First-principles data

| Compound | Space group | Method | Result |
|---|---|---|---|
| Na2Li2CeO4 | C2/m | DFT-r2SCAN | electron density-of-states effective mass 20 m_0; effective density of states for electrons at T = 300 K 2.3e+21 cm^-3; energy difference between the first and second conduction bands 0.19 eV; hole effective mass 4.3 m_0; density-of-states mass m$_{d}$* for holes 7.0 m_0; effective density of states in the valence band at 300 K 4.6e+20 cm^-3 |
| TlInBrCl | R3m | r2SCAN+rVV10 | electron density-of-states effective mass 1.2 m_0; effective density of states for electrons at T = 300 K 3.3e+19 cm^-3; energy difference between the first and second conduction bands 1.71 eV; hole effective mass 0.40 m_0; density-of-states mass m$_{d}$* for holes 0.42 m_0; effective density of states in the valence band at 300 K 6.9e+18 cm^-3 |
| lutetium niobate | #13 | DFT-r2SCAN | electron density-of-states effective mass 4.6 m_0; effective density of states for electrons at T = 300 K 2.5e+20 cm^-3; energy difference between the first and second conduction bands 0.14 eV; hole effective mass 2.3 m_0; density-of-states mass m$_{d}$* for holes 2.3 m_0; effective density of states in the valence band at 300 K 9e+19 cm^-3 |
| C$_{14}$H$_{22}$O$_{8}$P$_{2}$S$_{2}$ | #2 | r2SCAN+rVV10 | electron density-of-states effective mass 12 m_0; effective density of states for electrons at T = 300 K 1e+21 cm^-3; energy difference between the first and second conduction bands 0.99 eV; hole effective mass 4.0 m_0; density-of-states mass m$_{d}$* for holes 5.6 m_0; effective density of states in the valence band at 300 K 3.4e+20 cm^-3 |
| GaMnTl$_{2}$Se$_{4}$ | #82 | r2SCAN+rVV10 | electron density-of-states effective mass 3.7 m_0; effective density of states for electrons at T = 300 K 1.8e+20 cm^-3; CB1–CB2 separation within the CBM spin channel 0.01 eV; hole effective mass 2.0 m_0; density-of-states mass m$_{d}$* for holes 2.5 m_0; effective density of states in the valence band at 300 K 9.8e+19 cm^-3 |
| NaHg2TcO4 | I-4m2 | r2SCAN+rVV10 | electron density-of-states effective mass 17 m_0; effective density of states for electrons at T = 300 K 1.8e+21 cm^-3; energy difference between the first and second conduction bands 0.00 eV; hole effective mass 0.66 m_0; density-of-states mass m$_{d}$* for holes 0.64 m_0; effective density of states in the valence band at 300 K 1.3e+19 cm^-3 |
| Li$_{2}$Ca$_{2}$P$_{6}$O$_{18}$·8H$_{2}$O | #2 | DFT-r2SCAN | electron density-of-states effective mass 0.55 m_0; effective density of states for electrons at T = 300 K 1e+19 cm^-3; energy difference between the first and second conduction bands 1.42 eV; hole effective mass 33 m_0; density-of-states mass m$_{d}$* for holes 12 m_0; effective density of states in the valence band at 300 K 1.1e+21 cm^-3 |
| NaMnZr2F11 | C2/m | r2SCAN+U | electron density-of-states effective mass 16 m_0; effective density of states for electrons at T = 300 K 1.5e+21 cm^-3; CB1–CB2 separation within the CBM spin channel 0.00 eV; density-of-states mass m$_{d}$* for holes 28 m_0; effective density of states in the valence band at 300 K 3.6e+21 cm^-3; E(VB) − E(VB−1) in the spin channel of the valence-band maximum 0.02 eV |
| AgHoS$_{2}$ | #92 | DFT-r2SCAN | electron density-of-states effective mass 0.66 m_0; effective density of states for electrons at T = 300 K 1.3e+19 cm^-3; energy difference between the first and second conduction bands 0.00 eV; hole effective mass 1.2 m_0; density-of-states mass m$_{d}$* for holes 2.9 m_0; effective density of states in the valence band at 300 K 1.2e+20 cm^-3 |
| ScNaFr$_{2}$Cl$_{6}$ | #225 | r2SCAN+rVV10 | electron density-of-states effective mass 12 m_0; effective density of states for electrons at T = 300 K 1.1e+21 cm^-3; energy difference between the first and second conduction bands 0.00 eV; hole effective mass 2.5 m_0; density-of-states mass m$_{d}$* for holes 9.5 m_0; effective density of states in the valence band at 300 K 7.3e+20 cm^-3 |
| Bi$_{2}$Yb$_{2}$KCs | #99 | r2SCAN+rVV10 | electron density-of-states effective mass 0.57 m_0; effective density of states for electrons at T = 300 K 1.1e+19 cm^-3; energy difference between the first and second conduction bands 0.37 eV; energy spacing of the two uppermost valence bands 0.00 eV |
| C$_{12}$H$_{8}$AgF$_{6}$N$_{6}$P | #2 | r2SCAN+rVV10 | electron density-of-states effective mass 5.2 m_0; effective density of states for electrons at T = 300 K 3e+20 cm^-3; energy difference between the first and second conduction bands 0.54 eV; hole effective mass 1.6 m_0; density-of-states mass m$_{d}$* for holes 7.0 m_0; effective density of states in the valence band at 300 K 4.7e+20 cm^-3 |